DFT results

| Crystal | Space group | System | Theory | Result |
|---|---|---|---|---|
| aluminum gallium oxide (Al3GaO6) | R3 | +2% (0001) biaxial strain | PET-OMat-S (machine-learned potential) | energy relative to the unstrained cell 11.13 meV/atom; mean in-plane stress, positive in tension 9.550 GPa |
| indium nitride (InN) | F-43m | +3% strain along [110], no Poisson relaxation | GFN1-xTB (tight binding) | energy relative to the unstrained cell 5.491 meV/atom; uniaxial stress, positive in tension 3.454 GPa |
| hydrophilite (CaCl2) | - | +2.4% (010) biaxial strain | DFT (PBE) | energy relative to the unstrained cell 2.301 meV/atom; mean in-plane stress, positive in tension 0.674 GPa |
| high-temperature tetragonal La2CuO4 | - | +3% (001) biaxial strain | SevenNet-0 (machine-learned potential) | energy relative to the unstrained cell 15.89 meV/atom; mean in-plane stress, positive in tension 5.665 GPa |
| indium gallium aluminum oxide (In2GaAlO6) | P-6m2 | -2.25% (0001) biaxial strain | DFT (PBE) | energy relative to the unstrained cell 12.13 meV/atom; mean in-plane stress, positive in tension -7.567 GPa |
| Al2PAs | P3m1 | under uniaxial strain of +3% in the [0001] direction | PET-OMAD-S (machine-learned potential) | energy relative to the unstrained cell 7.616 meV/atom; uniaxial stress, positive in tension 3.759 GPa |
| indium gallium aluminum phosphide (InGaAlP3) | P3m1 | [0001]–[11-20] shear strain: +1.5% | GFN1-xTB (tight binding) | energy relative to the unstrained cell 0.468 meV/atom; shear stress 0.431 GPa |
| tungsten sulfide (WS2) | - | ultrathin sheet, +0.75% in-plane biaxial strain | revPBE | energy relative to the unstrained cell 1.787 meV/atom; mean in-plane stress, positive in tension 1.259 N/m |